Computed values

Si, complex formed by an Au substitutional and a Se substitutional, charge +1, spin 1, about C3v symmetry, nucleus: Se with 3 Si at 2.42 to 2.43 Å and 1 Au at 2.74 Å, part of the defect, 2.74 Å from the atom with the most spin by HSE (remark: the ground state is unsure; the isotropic part lacks core polarization; in a test radical the isotropic part was over 25% off the all-electron value) -> isotropic ⁷⁷Se hyperfine coupling a -16.9 MHz, axial ⁷⁷Se hyperfine coupling b (A∥ = a + 2b) -2.16 MHz